We ran GGA-PBE on TiNb3Co8 [P-4m2] (under biaxial strain of -1.5% in the (001) plane) and found that its a-axis length is 4.672 Å, its lattice parameter c is 6.805 Å, its ρ is 8.923 g cm⁻³, its mean nearest-neighbour distance is 2.466 Å, its minimum distance from Ti to its nearest neighbors is 2.742 Å and its longest center-to-vertex distance in the Ti coordination polyhedron is 2.874 Å.

When Nb2SeTe3 [P3m1] is calculated with LAK (remark: doubtful: it includes the strain energy of another functional's geometry), the formation energy from the elements is -0.5 eV per atom.

We ran GGA-PBEsol on Ni5Cu3Al4 [P3m1] (external pressure of 15 GPa) and found that its average volume per atom is 11 Å3/atom.

We ran PBEsol+D3(BJ) on a freestanding sheet of Al2SeS and found that its VBM depth below vacuum is 5.9 eV.

We ran GGA-PBEsol on MgAuBi [P4/nmm] and found that its ρ is 10.15 g cm⁻³, its mean nearest-neighbour distance is 2.850 Å, its a-axis length is 4.707 Å, its lattice parameter c is 6.354 Å and its average distance from the Au site to its 12 nearest neighbors is 3.039 Å.

When In2SbAs [P3m1] is calculated with GGA-PBE, the average volume per atom is 33 Å3/atom.

We ran r²SCAN on TiTaRu2 [P4/mmm] and found that its a-axis length is 3.095 Å, its lattice parameter c is 6.297 Å, its ρ is 11.86 g cm⁻³, its mean nearest-neighbour distance is 2.681 Å, its minimum distance from Ru to its nearest neighbors is 2.666 Å and its longest center-to-vertex distance in the Ru coordination polyhedron is 3.253 Å.

We ran rev-vdW-DF2 on CdBrI [P3m1] and found that its C33 is 21.43 GPa and its C44 is 5.42 GPa.

When MoSeTe [R3m] is calculated with PBE+D3(BJ), the formation energy from the elements is -0.5 eV per atom.

When gamma-InSe [R3m] is calculated with LDA, the average volume per atom is 28 Å3/atom.

When ScAlO3 [I4/mcm] is calculated with MACE-MPA-0 (machine-learned potential) (remark: without LO-TO splitting), the highest-frequency Γ mode without LO–TO splitting is 888 cm⁻¹.

We ran GGA-PBEsol on PbSe2O5 [P2_1/c] and found that its formation energy from the elements is -1.0 eV per atom.

When HfPtSi [F-43m] is calculated with GGA-PBE, the ρ is 11.78 g cm⁻³, the mean nearest-neighbour distance is 2.640 Å, the a-axis length is 6.096 Å and the average distance from the Hf site to its 4 nearest neighbors is 2.640 Å.

When Au [I4/mmm] is calculated with r²SCAN, the C44 is 33.00 GPa.

When a freestanding sheet of Hf2Sn2TeS3Se4 (strained -2% along both in-plane axes) is calculated with GGA-PBE, the mean nearest-neighbour distance is 2.599 Å, the vertical distance between the top and bottom atoms is 3.477 Å, the minimum distance from Hf to its nearest neighbors is 2.461 Å and the longest center-to-vertex distance in the Hf coordination polyhedron is 2.985 Å.

We ran GGA-PBE on AgSn2 [I4/mmm] and found that its formation energy from the elements is 0.0 eV per atom.